Simulation summary

Formula & Space group & Functional & Remark & Hole effective mass (harmonic mean over directions) [m0] \\
\hline
ordered CuAl$_{0.75}$Ga$_{0.25}$O$_{2}$ & C2/m & DFT-PBEsol & doubtful & 4.326 \\
triclinic ordered ReS0.5Se0.5Te & #2 & optB88-vdW & - & 0.551 \\
chalcopyrite lithium gallium ditelluride & I$\bar{4}$2d & DFT-PBEsol & - & 0.332 \\
Cd5SSe2Te2 & Cm & DFT-r2SCAN & - & 0.242 \\